Compound; System; Functional; Remark; Result
(101)-oriented α-cristobalite SiO2 with 4.9 single surface silanol groups per square nanometer; "etch step (*CH2)2(*O)SiF + HF(g) + NH3(g) → (*CH2)2SiF2 + *OH + NH3(g) (HF breaking the Si-O back bond, with NH3 as the proton's relay; CH2 in place of two of the site's O neighbours), A_cell = 1.63 nm²"; r2SCAN+rVV10; -; "ZPE correction to the activation energy from the adsorbed state 0.12 eV; change in zero-point energy from the separated reactants to the transition state 0.27 eV; ZPE contribution to E_coads of both molecules before reaction 0.15 eV; zero-point correction ΔE_ZPE to the energy of reaction from isolated reactants to isolated products 0.09 eV"
Mg impurity diffusion in bulk bcc-Mo; -; r²SCAN; this method missed its lab check; Mg_Mo–V_Mo pair migration barrier 1.40 eV
amorphous mixed oxide of indium, gallium and zinc in the atomic proportions 1:3:6; Ga atom (bonded to 4 O at 1.84 to 1.90 Å), no defects, quench #8; r2SCAN with semicore states; "such values missed their lab check; a learned potential made the glass"; ⁷¹Ga QCC (C_Q) 22.9 MHz
c-ZnS:Al (F-43m) with Al_Zn on 6.25% of Zn sites, 1.6×10²¹ cm⁻³; periodic charge-neutral doping, pristine r2SCAN lattice constants, SOC not included; r²SCAN; not checked against measurements; electron–dopant coupling strength (RMS matrix element × cell volume, Δk = 1.17 Å⁻¹, 1.21 eV from the CB edge) 2 eV Å³